compound	space group	case	theory	calculated electronic band gap [eV]
HfNa2Cs2Se3S	P1, triclinic	-	ωB97X	7.5
Ge2STe	Cm, monoclinic	+1.5% (100) biaxial strain	HSE06	1.0